With r2SCAN, we obtain for Si29C31 (space group Cm) a net spin moment of 0.0 Bohr magnetons per atom.
Calculations on Sc4N3 (space group R-3m) with r2SCAN yield a ρ of 3.94 g/cm3, a formation energy with respect to competing phases of 12 meV per atom, an atomization energy per atom of 6.23 eV/atom and a density of states at the Fermi level of 0.25 per eV per atom.